## Ga-doped Ge (30 nm, 4×10²⁰ cm⁻³) on P-doped Ge (1×10¹⁷ cm⁻³) annealed for 600 s at 550 °C
VASP (r²SCAN) with the Fermi model results
active dopant concentration at the surface: 37.9 10¹⁹ cm⁻³